Simulation summary

Formula; Symmetry; System; Functional; Remark; Result
SiO2(101) (α-cristobalite, single SiOH: 4.9 nm⁻²); -; "O atom (in C6H19HfInN3O2; bonded to H and In; accepting an H bond from O) of the adsorbed product of the step In-O-H* + Hf(NMe2)4 → In-O-Hf(NMe2)3* + HNMe2 (earlier: InMe3 binds at O-H and loses Me as CH4, then H2O replaces the grafted group's Me with OH, releasing CH4 (twice)), surface concentration Γ = 0.61 nm⁻²"; r2SCAN ΔSCF on r2SCAN+rVV10 geometries; "not checked against measurements; the product may have lower forms"; "shift in O 1s core ionisation energy relative to oxygen attached to 2 H in H2O gas -2.60 eV; initial-state contribution to the oxygen 1s chemical shift from oxygen with 2 bonded hydrogen neighbours in H2O vapour 0.20 eV; final-state contribution to the O 1s core-level shift relative to O bonded to 2 H in gas-phase H2O -2.80 eV"
clean MgO(100); -; "C atom (bonded to 3 H and N; one of 4 alike) of intact adsorbed Zr(NEtMe)4, surface concentration Γ = 0.71 nm⁻²"; PBEsol ΔSCF on r2SCAN+rVV10 geometries; its lab check passed, but had no case like this; E_B(C 1s) (adsorbate-free surface E_vac = 0, calibrated to one experimental line) 289.90 eV
gaseous HfCp(OMe); -; name: (cyclopentadienyl)(methoxo)hafnium; ωB97M-V without VV10//ωB97X-D3(BJ); spin-contaminated; total dipole moment 0.31 D
bulk crystalline MgCl2; R-3m; etch reaction MgCl2(s) + H2O(g) → MgCl(OH)(g) + HCl(g); RPBE//r2SCAN+rVV10; only r2SCAN+rVV10 has a lab check's verdict; overall reaction energy, normalised to the number of atoms removed 2.38 eV
amorphous Si3N4 surface with 4.3 F atoms and 4.3 NH groups per nm²; -; reaction RuO4 → RuO4* (with its Ru=O added across a bond of the surface's Si, which opens), 1.16 nm² supercell, gas pressure 10 Pa; transition-state theory on HSE06-D3(BJ)//r2SCAN+rVV10; "r2SCAN+rVV10 missed its lab check on sticking probabilities; its edge-sharing tetrahedra may be unusually reactive; one patch of a glass that a learned potential made; the product can fall back, so it assumes a further step that takes 1 s; the slab has a lower form; with estimated vibrations"; "log10(net TOF / s⁻¹) at 150 °C, without competing reactions -12.2; log10(net TOF / s⁻¹) at 250 °C, without competing reactions -12.4; log10(net TOF / s⁻¹) at 350 °C, without competing reactions -12.5; log10(net TOF / s⁻¹) at 450 °C, without competing reactions -12.6"
Ti segregated at the Σ5 (310)[001] symmetric tilt grain boundary in fcc Rh; -; solute on the Rh site 0.6 Å away from the interface plane, boundary area of 0.91 nm² per solute atom; r2SCAN; this method missed its lab check; segregation energy relative to a substitutional site in bulk Rh (negative = favorable segregation) 0.28 eV
Ti(NMe2)4 adsorbed on a free monolayer of MoS2; -; coverage 0.72 per nm², intact; rev-vdW-DF2//r2SCAN+rVV10; not checked against measurements; adsorption energy (negative if bound) -0.67 eV
gas-phase reaction RuCl(NH2)⁻ → Ru(NH2)⁻ + Cl; -; -; ωB97M-V//ωB97X-D3(BJ); "not checked against measurements; a ground state's spin is unsure; spin-contaminated"; ΔE of dissociation at 0 K 5.25 eV
gaseous Co(CO)3(NO); -; name: tricarbonyl(nitrosyl)cobalt; ωB97M-V//ωB97X-D3(BJ); "may be wrong, to judge by measurements; spin-contaminated"; vertical IE 8.25 eV
Pca2₁ HfO2 with 3.12% Ba on cation sites, compensated by vacancies on 1.56% of O sites; -; (111) film, biaxial strain ε = 0%, one quasi-random cation arrangement in a Hf31BaO63 cell; r2SCAN+rVV10; -; "effective coordination number of Ba 6.9; mean Ba bond length 2.589 Å; effective coordination number of Hf 6.7; mean Hf bond length 2.128 Å; effective coordination number of O 3.3; mean O bond length 2.128 Å"
Si-O scission by HF with H3PO4 (aqueous, SiO2 modeled as the cluster SiF3-OSi(OH)3); -; associative route in 1 M pre-associated etchant with 3 extra explicit solvent waters; r2SCAN-D4/SMD//B3LYP-D4; this method missed its lab check; "free energy of the pre-reaction complex with respect to the isolated reactants at 25 °C 12.3 kJ/mol; activation free energy ΔG‡ from the isolated reactants to TS1 at 25 °C (H transfer with formation of the Si-F bond) 19.7 kJ/mol; ΔG of the first intermediate (adduct) vs. separated reactants at 25 °C -2.7 kJ/mol; ΔG of TS2 vs. separated reactants (Si–O formation, 25 °C) 21.9 kJ/mol; Gibbs energy ΔG of the 2nd intermediate (addition complex) relative to the infinitely separated reactants at 25 °C 9.1 kJ/mol; free energy of adduct intermediate IM3 with respect to the isolated reactants at 25 °C 5.4 kJ/mol"
hafnium; P63/mmc; diffusion of interstitial ruthenium; r2SCAN; -; "local magnetic moment on Ru in the transition state 0.0 μB; relaxation volume at the saddle point 19.5 Å3; d_min(Ru-Hf) at the TS 2.34 Å"